First-principles data

Crystal & Case & Theory & Remark & Arrhenius E$_a$ for molecular desorption at 250 °C [eV] & lg(k$_{des}$/s⁻¹), molecular desorption, T = 150 °C & lg(k$_{des}$/s⁻¹), molecular desorption, T = 250 °C & lg(k$_{des}$/s⁻¹), molecular desorption, T = 350 °C \\
\hline
amorphous HfO$_2$ with 6.7 OH/nm² & HfCl4 adsorbed on a full inhibitor layer of phenylphosphonic acid (bound by PhPO3H2 + OH* → PC6H5O3* + H* + H2O; 3.3 per nm²), less one molecule per cell,, 1.19 nm² supercell & transition-state theory on optB88-vdW//r2SCAN+rVV10 & not checked against measurements; one patch of a glass that a learned potential made; with estimated vibrations & 1.59 & -1.2 & 2.5 & 4.9 \\